formula & symmetry & case & functional & separation of the silicon–nitrogen neighbours most extended by the load when biaxially strained by 10% [Å] & separation of the silicon–nitrogen neighbours most extended by the load when biaxially strained by 12% [Å] & separation of the silicon–nitrogen neighbours most extended by the load when biaxially strained by 14% [Å] & separation of the silicon–nitrogen neighbours most extended by the load when biaxially strained by 16% [Å] \\
\hline
Si$_{3}$N$_{4}$ & P6$_{3}$/m, no. 176 & β-Si$_{3}$N$_{4}$ structure, equibiaxial tensile strain in the (11$\bar{2}$0) plane, out-of-plane lattice relaxed & r²SCAN & 1.889 & 1.924 & 1.961 & 1.999 \\